Calculated properties

We ran r2SCAN on a (11-20)-oriented surface of hexagonal Ag$_{2}$AuPt (space group P-6m2) (8.4 Å film) and found that its DOS near E$_{F}$ (about ±0.2 eV) is 0.512 states/eV per atom. When monoclinic Ba$_{2}$H$_{2}$BrCl$_{3}$ (space group Pm) is calculated with r2SCAN, the arithmetic mean of the Voigt and Reuss shear moduli is 9.62 GPa, the VRH Young's modulus is 26.15 GPa, the enthalpy of mixing ΔH$_{mix}$ from the P2/m end members BaHBr$_{2}$ and BaHCl$_{2}$ is 7.171 meV per atom, the Poisson's ratio (Hill) is 0.360, the longitudinal sound speed in the polycrystalline material is 3.449 km s⁻¹ and the polycrystalline shear wave velocity is 1.614 km s⁻¹. We ran HISS on Cu$_{\mathrm{Ru}}^{×}$ in tetragonal Zn$_{4}$Cu$_{3}$Ru (space group P4/mmm) (32-atom cell) and found that its DOS near E$_{F}$ (about ±0.4 eV) is 0.241 states/eV per atom. We ran HSE06 on V$_{\mathrm{Mn}}^{×}$ in cubic MnTlCs$_{2}$Cl$_{6}$ (space group Fm-3m) (40-atom cell, from the pure elements) (remark: doubtful: it includes the strain energy of another functional's geometry) and found that its defect formation energy is 2.02 eV. As measured, undoped Bi2Se3 (tetradymite, R-3m) has a band gap of 0.27 eV (298 K). When Sn$_{\mathrm{Bi}}$ in rhombohedral Bi$_{2}$Se$_{3}$ (space group R-3c) (1 in 12) is calculated with r2SCAN+rVV10 (remark: doubtful: the moment doesn't fit the electron count, so bands are partly filled on this k-mesh), the computed largest E$_{g}$ near the Fermi energy is 0.225 eV and the computed energy gap between occupied and unoccupied states is 0.000 eV. We ran PBEsol on Ba$_{\mathrm{Mg}}^{×}$ in tetragonal MgSrBa$_{2}$O (space group P4/mmm) (30-atom cell) and found that its DOS near E$_{F}$ (about ±0.4 eV) is 0.832 states/eV per atom. We ran PBEsol on Mn2Co (space group I41/amd) (remark: not the ground state; doubtful) and found that its computed band gap is 0.00 eV. When monoclinic Al$_{3}$Y$_{2}$Si$_{2}$ (space group C2/m) is calculated with PBEsol, the DOS near E$_{F}$ (about ±0.4 eV) is 0.289 states/eV per atom. We ran r2SCAN on Pb$_{\mathrm{As}}$ in skutterudite IrAs$_{3}$ (1 in 24) and found that its computed energy gap between occupied and unoccupied states is 0.000 eV. We ran r2SCAN+SOC on Hf$_{\mathrm{Mo}}$ (site 4 of 5) in monoclinic Mo$_{11}$Ti (space group C2/m) (1 in 33) and found that its DOS near E$_{F}$ (about ±0.4 eV) is 0.537 states/eV per atom. When a 2D form of trigonal YSiTe$_{3}$ (space group P-31m) (2 layers) is calculated with HSE06+D3, the electron affinity χ is 4.56 eV. When Ca$_{\mathrm{In}}^{×}$ in cubic InCu$_{4}$Ca (space group F-43m) (24-atom cell, from the pure elements) is calculated with PET-OMat-S (machine-learned potential), the defect formation energy is 0.57 eV. When V$_{\mathrm{C}}^{×}$ (site 2 of 3) in trigonal Si$_{5}$C$_{3}$ (space group P3m1) (32-atom cell, Si-rich) is calculated with r2SCAN+rVV10 (remark: doubtful: it includes the strain energy of another functional's geometry), the defect formation energy is -0.93 eV. When the (001) surface of Ta2WO6 (space group P42/mnm) (16.9 Å film) is calculated with HSE06, the computed band gap is 0.00 eV. We ran HISS on a (10-10)-oriented surface of trigonal Ru$_{3}$Nb$_{2}$Ti (space group P-3m1) (3.8 Å film) (remark: doubtful: it includes the strain energy of another functional's geometry) and found that its surface energy σ is 2.85 J/m2. When orthorhombic ordered LaAs$_{0.8}$Sb$_{0.2}$ (space group Immm) is calculated with optB88-vdW, the DOS near E$_{F}$ (about ±0.4 eV) is 0.173 states/eV per atom. We ran PBEsol+DMFT on rhombohedral NiLaO$_{3}$ (space group R-3c) and found that its largest persistent d-electron local moment in the paramagnet is 0.546 μB and its instantaneous d-shell moment (maximum over sites) is 1.343 μB. We ran r2SCAN on Ru substituting for Ga (site 2 of 2) in In5Ga2P7 (space group R3m) (1 in 6) and found that its total spin magnetic moment of the cell is 1 μB and its largest local magnetic moment (spin contribution) is 0.482 μB. When P$_{\mathrm{Li}}$ in rhombohedral FeLa$_{2}$LiO$_{6}$ (space group R-3) (1 in 4) is calculated with r2SCAN (remark: not the ground state), the lattice constant a is 5.462 Å, the unit cell dimension c is 13.13 Å, the ⟨d⟩ from the doped site to its 6 NNs is 1.725 Å and the per-atom volume change ΔV/V$_{0}$ is 0.878 %. We ran PBEsol on a neutral Pd vacancy in PdSe6Cl2 (space group P21/c) (36-atom cell, from the pure elements) (remark: doubtful: it includes the strain energy of another functional's geometry) and found that its defect formation energy is 1.63 eV. When the (010) surface of Pt3Cu2In (space group Cmmm) (6.0 Å film) is calculated with PBEsol, the surface energy σ is 1.59 J/m2. We ran GAM on the (100) surface of CaTl2Br4 (space group C2/m) (12.2 Å film) and found that its valence band maximum below the vacuum level is 6.06 eV. We ran LDA on Al substituting for Ti in TiSnS4 (space group P-3m1) (12.5% Al) and found that its computed energy gap between occupied and unoccupied states is 0.000 eV. We ran r2SCAN on V$_{\mathrm{Rh}}^{×}$ in hexagonal Zn$_{3}$Rh$_{2}$Y (space group P6/mmm) (36-atom cell) and found that its DOS near E$_{F}$ (about ±0.4 eV) is 0.545 states/eV per atom.